DFT results

Crystal & Symmetry & Case & Theory & Remark & Result \\
\hline
Ca1 O1(100) surface & Fm-3m & relaxed 1×1 slab, Ca–O-terminated on both sides, thickness 16.8 Å, interlayer spacing 2.40 Å at the cleavage plane & DFT (r2SCAN) & on a k-mesh that may miss the band edges & calculated band gap of the slab (with its surface states) 3.44 eV \\
Si$_{0.5}$Ge$_{0.5}$(100)-(2×1):H surface with one H bonded to each dimer atom & - & recoil ejection of SiH from the surface, collective outward-normal kick to SiH, 2 Si-Si and 1 Si-Ge surface bonds, Si 1.54 Å below the highest atom, 1.22 nm² cell, 0 K & DFT (r2SCAN) & on a coarse k-mesh that may miss the band edges & calculated band gap of the slab (before the kick) 1.71 eV \\